GaInNAs (P3m1), (11-20) facet, t_film = 7.4 Å by RPBE+D3 => ionization energy 4.48 eV